DFT results

Task: estimate the r2SCAN+U result for Ni1 O6 Pt1 Sm2 [P2₁/c].
Answer: r2SCAN+U BTE phonon MFP at 50% thermal conductivity accumulation at 300 K 51.8 nm, Γ_4ph/Γ_total of heat-carrying phonons at 300 K (r2SCAN+U, BTE) 6.2 % and ratio of polycrystalline (50 nm grains) to single-crystal lattice thermal conductivity at 300 K in r2SCAN+U 53.2 %

Q: What does r2SCAN+U give for Li1 Ni2 O4 [Imma]?
A: The r2SCAN+U BTE phonon MFP at 50% thermal conductivity accumulation at 300 K is 88.6 nm and the Γ_4ph/Γ_total of heat-carrying phonons at 300 K (r2SCAN+U, BTE) is 2.1 %.

Q: What does r2SCAN+U give for Ge1 Ni1 O3 [R3c]?
A: The r2SCAN+U BTE phonon MFP at 50% thermal conductivity accumulation at 300 K is 59.0 nm and the Γ_4ph/Γ_total of heat-carrying phonons at 300 K (r2SCAN+U, BTE) is 3.0 %.

Task: estimate the r2SCAN+U result for high-temperature Na₂Ti₃Cl₈.
Answer: r2SCAN+U BTE phonon MFP at 50% thermal conductivity accumulation at 300 K 13.8 nm and Γ_4ph/Γ_total of heat-carrying phonons at 300 K (r2SCAN+U, BTE) 9.9 %

Q: What does r2SCAN+U give for KGdCuO3 [C2/m]?
A: The r2SCAN+U BTE phonon MFP at 50% thermal conductivity accumulation at 300 K is 34.6 nm and the Γ_4ph/Γ_total of heat-carrying phonons at 300 K (r2SCAN+U, BTE) is 5.4 %.

Q: What does r2SCAN+U give for As2 Ba1 Mn2 O9 [C2]?
A: The r2SCAN+U BTE phonon MFP at 50% thermal conductivity accumulation at 300 K is 21.4 nm and the Γ_4ph/Γ_total of heat-carrying phonons at 300 K (r2SCAN+U, BTE) is 7.2 %.

Q: What does r2SCAN+U give for Fe1 Na3 O8 P2 [C2/c]?
A: The r2SCAN+U BTE phonon MFP at 50% thermal conductivity accumulation at 300 K is 4.2 nm and the Γ_4ph/Γ_total of heat-carrying phonons at 300 K (r2SCAN+U, BTE) is 26.8 %.

Q: What does r2SCAN+U give for La1 Mn1 Nb1 O6 Sr1 [Pc]?
A: The r2SCAN+U BTE phonon MFP at 50% thermal conductivity accumulation at 300 K is 37.3 nm and the Γ_4ph/Γ_total of heat-carrying phonons at 300 K (r2SCAN+U, BTE) is 8.0 %.

Task: estimate the r2SCAN+U result for Mn1 O6 Sm2 Ti1 [P2₁/c].
Answer: r2SCAN+U BTE phonon MFP at 50% thermal conductivity accumulation at 300 K 49.3 nm and Γ_4ph/Γ_total of heat-carrying phonons at 300 K (r2SCAN+U, BTE) 9.5 %

Q: What does r2SCAN+U give for ferropseudobrookite (FeTi₂O₅)?
A: The r2SCAN+U BTE phonon MFP at 50% thermal conductivity accumulation at 300 K is 54.2 nm and the Γ_4ph/Γ_total of heat-carrying phonons at 300 K (r2SCAN+U, BTE) is 8.0 %.

Task: estimate the r2SCAN+U result for GaV3O8 [Cm].
Answer: r2SCAN+U BTE phonon MFP at 50% thermal conductivity accumulation at 300 K 11.4 nm and Γ_4ph/Γ_total of heat-carrying phonons at 300 K (r2SCAN+U, BTE) 12.2 %

Task: estimate the r2SCAN+U result for Fe1 Mo1 O7 V1 [P1̄].
Answer: r2SCAN+U BTE phonon MFP at 50% thermal conductivity accumulation at 300 K 1.8 nm and Γ_4ph/Γ_total of heat-carrying phonons at 300 K (r2SCAN+U, BTE) 36.1 %

Task: estimate the r2SCAN+U result for Cu11 Nb6 O26 [P1̄].
Answer: r2SCAN+U BTE phonon MFP at 50% thermal conductivity accumulation at 300 K 34.8 nm and Γ_4ph/Γ_total of heat-carrying phonons at 300 K (r2SCAN+U, BTE) 5.8 %

Task: estimate the r2SCAN+U result for wolframite-type MnMoO₄.
Answer: r2SCAN+U BTE phonon MFP at 50% thermal conductivity accumulation at 300 K 11.5 nm, Γ_4ph/Γ_total of heat-carrying phonons at 300 K (r2SCAN+U, BTE) 6.0 % and enhancement of lattice thermal conductivity by isotopic purification at 300 K (r2SCAN+U) 0.6 %

Q: What does r2SCAN+U give for Ni2 O4 Si1 [Fd3̄m]?
A: The r2SCAN+U BTE phonon MFP at 50% thermal conductivity accumulation at 300 K is 124.0 nm and the Γ_4ph/Γ_total of heat-carrying phonons at 300 K (r2SCAN+U, BTE) is 3.0 %.

Task: estimate the r2SCAN+U result for Ba2 Ca1 Co1 Cr2 F14 [C2/c].
Answer: r2SCAN+U BTE phonon MFP at 50% thermal conductivity accumulation at 300 K 11.3 nm and Γ_4ph/Γ_total of heat-carrying phonons at 300 K (r2SCAN+U, BTE) 14.2 %

Q: What does r2SCAN+U give for Mo1 Ni1 O6 Sr2 [I4/m]?
A: The r2SCAN+U BTE phonon MFP at 50% thermal conductivity accumulation at 300 K is 3.1 nm and the Γ_4ph/Γ_total of heat-carrying phonons at 300 K (r2SCAN+U, BTE) is 17.7 %.

Q: What does r2SCAN+U give for Cu1 Mn1 Ni1 O4 [Imma]?
A: The r2SCAN+U BTE phonon MFP at 50% thermal conductivity accumulation at 300 K is 30.2 nm and the Γ_4ph/Γ_total of heat-carrying phonons at 300 K (r2SCAN+U, BTE) is 7.0 %.

Task: estimate the r2SCAN+U result for ferberite (FeWO4) [P2/c].
Answer: r2SCAN+U BTE phonon MFP at 50% thermal conductivity accumulation at 300 K 13.4 nm, Γ_4ph/Γ_total of heat-carrying phonons at 300 K (r2SCAN+U, BTE) 5.5 % and ratio of polycrystalline (50 nm grains) to single-crystal lattice thermal conductivity at 300 K in r2SCAN+U 71.2 %

Task: estimate the r2SCAN+U result for alpha-MnB₂O₄.
Answer: r2SCAN+U BTE phonon MFP at 50% thermal conductivity accumulation at 300 K 9.7 nm and Γ_4ph/Γ_total of heat-carrying phonons at 300 K (r2SCAN+U, BTE) 10.0 %

Task: estimate the r2SCAN+U result for Co1 O10 P2 Ti2 [P2₁/c].
Answer: r2SCAN+U BTE phonon MFP at 50% thermal conductivity accumulation at 300 K 25.4 nm, Γ_4ph/Γ_total of heat-carrying phonons at 300 K (r2SCAN+U, BTE) 8.0 % and ratio of polycrystalline (50 nm grains) to single-crystal lattice thermal conductivity at 300 K in r2SCAN+U 66.6 %

Q: What does r2SCAN+U give for As1 Bi1 Ni1 O5 [P1̄]?
A: The r2SCAN+U BTE phonon MFP at 50% thermal conductivity accumulation at 300 K is 52.5 nm and the Γ_4ph/Γ_total of heat-carrying phonons at 300 K (r2SCAN+U, BTE) is 5.7 %.

Task: estimate the r2SCAN+U result for CaFeSi4O10 [P4/ncc].
Answer: r2SCAN+U BTE phonon MFP at 50% thermal conductivity accumulation at 300 K 1.7 nm and Γ_4ph/Γ_total of heat-carrying phonons at 300 K (r2SCAN+U, BTE) 27.2 %

Q: What does r2SCAN+U give for Ge3 Ni2 O8 [C2/m]?
A: The r2SCAN+U BTE phonon MFP at 50% thermal conductivity accumulation at 300 K is 102.3 nm, the Γ_4ph/Γ_total of heat-carrying phonons at 300 K (r2SCAN+U, BTE) is 3.0 % and the ratio of polycrystalline (50 nm grains) to single-crystal lattice thermal conductivity at 300 K in r2SCAN+U is 39.1 %.

Q: What does r2SCAN+U give for O8 P2 Sr1 V1 Zn1 [P1̄]?
A: The r2SCAN+U BTE phonon MFP at 50% thermal conductivity accumulation at 300 K is 40.4 nm and the Γ_4ph/Γ_total of heat-carrying phonons at 300 K (r2SCAN+U, BTE) is 7.0 %.

Task: estimate the r2SCAN+U result for Bi4 Fe3 Mn1 O12 [P1].
Answer: r2SCAN+U BTE phonon MFP at 50% thermal conductivity accumulation at 300 K 47.5 nm and Γ_4ph/Γ_total of heat-carrying phonons at 300 K (r2SCAN+U, BTE) 14.2 %

Q: What does r2SCAN+U give for Fe13O15 [P-1]?
A: The r2SCAN+U BTE phonon MFP at 50% thermal conductivity accumulation at 300 K is 26.5 nm and the Γ_4ph/Γ_total of heat-carrying phonons at 300 K (r2SCAN+U, BTE) is 5.0 %.

Task: estimate the r2SCAN+U result for Co3 Fe1 Li4 O16 P4 [Pm].
Answer: r2SCAN+U BTE phonon MFP at 50% thermal conductivity accumulation at 300 K 12.0 nm and Γ_4ph/Γ_total of heat-carrying phonons at 300 K (r2SCAN+U, BTE) 8.4 %

Q: What does r2SCAN+U give for 9R-BaMnO₃?
A: The r2SCAN+U BTE phonon MFP at 50% thermal conductivity accumulation at 300 K is 37.3 nm and the Γ_4ph/Γ_total of heat-carrying phonons at 300 K (r2SCAN+U, BTE) is 5.6 %.

Task: estimate the r2SCAN+U result for O5 Si1 V2 [Fddd].
Answer: r2SCAN+U BTE phonon MFP at 50% thermal conductivity accumulation at 300 K 19.4 nm and Γ_4ph/Γ_total of heat-carrying phonons at 300 K (r2SCAN+U, BTE) 6.9 %

Q: What does r2SCAN+U give for murdochite-type Ni6MnO8 [Fm-3m]?
A: The r2SCAN+U BTE phonon MFP at 50% thermal conductivity accumulation at 300 K is 121.8 nm, the Γ_4ph/Γ_total of heat-carrying phonons at 300 K (r2SCAN+U, BTE) is 4.6 % and the enhancement of lattice thermal conductivity by isotopic purification at 300 K (r2SCAN+U) is 1.8 %.

Q: What does r2SCAN+U give for La2 Ni1 O6 Ti1 [P2₁/c]?
A: The r2SCAN+U BTE phonon MFP at 50% thermal conductivity accumulation at 300 K is 74.6 nm, the Γ_4ph/Γ_total of heat-carrying phonons at 300 K (r2SCAN+U, BTE) is 4.7 % and the ratio of polycrystalline (50 nm grains) to single-crystal lattice thermal conductivity at 300 K in r2SCAN+U is 52.4 %.